{"formula": "tin antimonide", "sg": "No. 53", "case": "superlattice with a 2 + 2 repeat", "experimental value": "SnSb (phase not stated): density = 6.94 g/cm³", "xc": "r²SCAN", "crystallographic density Dx [g cm⁻³]": 7.035, "mean NN distance [Å]": 3.080, "mean Sn–neighbor distance (6 nearest neighbors) [Å]": 3.120, "mean Sb–neighbor distance (6 nearest neighbors) [Å]": 3.121}
{"formula": "CdTiAlGa", "sg": "Pmm2", "case": "2 + 2 superlattice", "xc": "r²SCAN", "crystallographic density Dx [g cm⁻³]": 6.388, "mean NN distance [Å]": 2.839, "cell parameter a [Å]": 3.961, "b lattice parameter [Å]": 4.105, "c lattice constant [Å]": 8.217, "mean Ga–neighbor distance (12 nearest neighbors) [Å]": 2.873}
{"formula": "Hf₃Zr₃GeBi₂", "sg": "No. 174", "case": "superlattice with a 1 + 1 repeat", "xc": "r²SCAN", "crystallographic density Dx [g cm⁻³]": 10.66, "mean NN distance [Å]": 2.844, "cell parameter a [Å]": 7.877, "c lattice constant [Å]": 3.768, "mean Zr–neighbor distance (8 nearest neighbors) [Å]": 3.023, "mean Hf–neighbor distance (8 nearest neighbors) [Å]": 3.102}
{"formula": "MnAsTe₂", "sg": "No. 166", "case": "superlattice with a 4 + 4 repeat", "xc": "GGA-PBEsol", "crystallographic density Dx [g cm⁻³]": 6.806, "mean NN distance [Å]": 2.812, "cell parameter a [Å]": 3.976, "c lattice constant [Å]": 82.37, "mean As–neighbor distance (6 nearest neighbors) [Å]": 2.944, "mean Mn–neighbor distance (6 nearest neighbors) [Å]": 2.794}
{"formula": "BaSrCu2Si4", "sg": "C2/m", "case": "2 + 2 superlattice", "xc": "r²SCAN", "crystallographic density Dx [g cm⁻³]": 4.752, "mean NN distance [Å]": 2.605, "cell parameter a [Å]": 17.70, "b lattice parameter [Å]": 4.484, "c lattice constant [Å]": 8.178, "β (conventional cell) [deg]": 90.03}
{"formula": "ordered TaMo₁.₅W₁.₅", "sg": "No. 47", "case": "superlattice with a 1 + 1 repeat", "xc": "r²SCAN", "crystallographic density Dx [g cm⁻³]": 15.31, "mean NN distance [Å]": 2.746, "cell parameter a [Å]": 3.192, "b lattice parameter [Å]": 4.516, "c lattice constant [Å]": 9.039, "mean W–neighbor distance (8 nearest neighbors) [Å]": 2.762}
{"formula": "silver tetrafluoroaurate", "sg": "No. 59", "case": "superlattice with a 2 + 2 repeat", "xc": "r²SCAN+D3(BJ)", "crystallographic density Dx [g cm⁻³]": 7.171, "mean NN distance [Å]": 2.116, "cell parameter a [Å]": 3.428, "b lattice parameter [Å]": 4.561, "c lattice constant [Å]": 11.28, "mean Au–neighbor distance (4 nearest neighbors) [Å]": 2.099}
{"formula": "SrPt₂Ge", "sg": "No. 166", "xc": "r²SCAN", "crystallographic density Dx [g cm⁻³]": 10.35, "mean NN distance [Å]": 2.732, "cell parameter a [Å]": 4.351, "c lattice constant [Å]": 16.16, "mean Pt–neighbor distance (6 nearest neighbors) [Å]": 2.647}
{"formula": "AgCu₃Au₃In", "sg": "No. 156", "case": "superlattice with a 2 + 2 repeat", "xc": "r²SCAN", "crystallographic density Dx [g cm⁻³]": 13.06, "mean NN distance [Å]": 2.656, "cell parameter a [Å]": 5.724, "c lattice constant [Å]": 8.998, "mean Cu–neighbor distance (12 nearest neighbors) [Å]": 2.764, "mean Au–neighbor distance (12 nearest neighbors) [Å]": 2.879}
{"formula": "ordered ZrTe₀.₅Se₀.₅S", "sg": "No. 10", "case": "superlattice with a 2 + 2 repeat", "xc": "r²SCAN+D3(BJ)", "crystallographic density Dx [g cm⁻³]": 4.859, "mean NN distance [Å]": 2.641, "cell parameter a [Å]": 6.511, "b lattice parameter [Å]": 3.758, "c lattice constant [Å]": 12.67, "β (conventional cell) [deg]": 92.74}
{"formula": "SnPbTe₂", "sg": "No. 123", "case": "superlattice with a 3 + 3 repeat", "xc": "HSE", "crystallographic density Dx [g cm⁻³]": 7.220, "mean NN distance [Å]": 3.193, "cell parameter a [Å]": 4.555, "c lattice constant [Å]": 19.32, "mean Pb–neighbor distance (6 nearest neighbors) [Å]": 3.234, "mean Sn–neighbor distance (6 nearest neighbors) [Å]": 3.208}
{"formula": "FeNi2", "sg": "P-3m1", "experimental value": "FeNi2 (awaruite, Pm-3m): density = 8.1 g/cm³ (natural mineral, specific gravity, minor Co, S and SiO2)", "xc": "GGA-PBEsol", "crystallographic density Dx [g cm⁻³]": 9.026, "mean NN distance [Å]": 2.464, "cell parameter a [Å]": 2.464, "c lattice constant [Å]": 6.061, "mean Fe–neighbor distance (12 nearest neighbors) [Å]": 2.465}
{"formula": "ordered ZnSe₀.₅S₀.₅", "sg": "No. 156", "case": "superlattice with a 4 + 4 repeat", "xc": "r²SCAN", "crystallographic density Dx [g cm⁻³]": 4.754, "mean NN distance [Å]": 2.375, "cell parameter a [Å]": 3.903, "c lattice constant [Å]": 25.60, "mean S–neighbor distance (4 nearest neighbors) [Å]": 2.361, "mean Se–neighbor distance (4 nearest neighbors) [Å]": 2.428}
{"formula": "LiMgIr₄Sn₄", "sg": "No. 25", "case": "superlattice with a 1 + 1 repeat", "xc": "r²SCAN", "crystallographic density Dx [g cm⁻³]": 11.45, "mean NN distance [Å]": 2.674, "cell parameter a [Å]": 4.339, "b lattice parameter [Å]": 4.419, "c lattice constant [Å]": 9.644, "mean Mg–neighbor distance (12 nearest neighbors) [Å]": 2.940}
{"formula": "Pd2CuNiIn4Bi2", "sg": "P3m1", "case": "1 + 1 superlattice", "xc": "r²SCAN", "crystallographic density Dx [g cm⁻³]": 9.520, "mean NN distance [Å]": 2.779, "cell parameter a [Å]": 4.487, "c lattice constant [Å]": 12.13, "mean Ni–neighbor distance (11 nearest neighbors) [Å]": 2.930, "mean Cu–neighbor distance (11 nearest neighbors) [Å]": 2.979}
{"formula": "Cu₅Pt₅InPb", "sg": "No. 47", "case": "superlattice with a 1 + 1 repeat", "xc": "r²SCAN", "crystallographic density Dx [g cm⁻³]": 15.07, "mean NN distance [Å]": 2.665, "cell parameter a [Å]": 3.781, "b lattice parameter [Å]": 4.002, "c lattice constant [Å]": 11.76, "mean Pt–neighbor distance (12 nearest neighbors) [Å]": 2.754}